First-principles data

Crystal  Space group  System  Theory  Result
Cr3Ti3Ge2Si  P-62m  double counting: fixed, bands: pbesol, kelvin: 600  PBEsol+DMFT at 600 K with a fixed double counting  DMFT magnetic-ion character of the band-edge states (lesser of the two edge values, 0 if there is no gap or a broad band defines it) 0.00 %
beta-YB3H12  -  -  r2SCANh  reaction energy for H2 evolution 0.40 eV per molecule; first-step weight loss due to H2 release 8.50 %
HgBaGe2O6  P-31m  -  r²SCAN  total magnetic moment per atom 0.0 μB/atom
Sc4YN5  P6_3/mmc  -  r²SCAN  volume 12 Å³ per atom